Li2Mg3Ge2Te6 [R-3m] by r2SCAN, of the electrons alone, at long wavelengths => optical birefringence 0.440, real part of the refractive index 3.390
BeSnP2 (beryllium tin phosphide) [Pna21, No. 33] by DFT (r2SCAN) => modulus of rigidity (G) 55 GPa, Young's modulus 134 GPa
Cr2TiV2O10 [P21/m], temperature: 300 by r2SCAN+U (remark: without scattering by spins) => lattice thermal conductivity along the most conductive direction at 300 K (BTE, r2SCAN+U) 15.81 W/(m·K), average lattice thermal conductivity of the isotopically pure crystal at 300 K (BTE, r2SCAN+U) 13.34 W/(m·K), r2SCAN+U phonon thermal conductivity in the a direction at 300 K from Boltzmann transport theory 13.84 W/(m·K), b-axis lattice thermal conductivity κl at T = 300 K from Boltzmann transport theory at the r²SCAN+U level 15.81 W/(m·K), phonon thermal conductivity in the c direction at 300 K from the BTE with r2SCAN+U force constants 10.04 W/(m·K)
NbMg2O2F3 [Pmn21, No. 31] by r2SCAN0 => theoretical band gap 3.3 eV
GeSiB5 [C2/m, No. 12] by r2SCAN+rVV10 => ρ_calc 3.42 g/cm^3, formation energy ΔEcp relative to the most competing phases 33 meV atom⁻¹, E_coh 5.77 eV per atom
NiMgP2O7 [P1, No. 1] by r2SCAN+U => incompressibility 118 GPa
Li12Ca2La2Te3 (lithium calcium lanthanum telluride) [R-3m, No. 166] by DFT (r2SCAN) => ρ_calc 2.79 g/cm^3, formation energy ΔEcp relative to the most competing phases 59 meV atom⁻¹, E_coh 2.53 eV per atom, total DOS at the Fermi energy 0.47 per eV per atom
RaBa11Te4O24 [I41/a], temperature: 300 by r2SCAN+rVV10 => maximum directional lattice thermal conductivity at 300 K from the Boltzmann transport equation with r2SCAN 0.80 W/(m·K), Tr(κL)/3 of the isotopically pure material at 300 K (BTE, r2SCAN functional) 0.75 W/(m·K), four-phonon scattering fraction for heat-carrying modes at 300 K from the Boltzmann transport equation with r2SCAN 13.5 %, phonon mean free path at 50% cumulative lattice thermal conductivity at 300 K (BTE, r2SCAN) 11.9 nm, lattice contribution to the thermal conductivity along a at 300 K (Boltzmann transport, r2SCAN functional) 0.80 W/(m·K), lattice thermal conductivity along the b axis at 300 K (BTE, r2SCAN) 0.80 W/(m·K)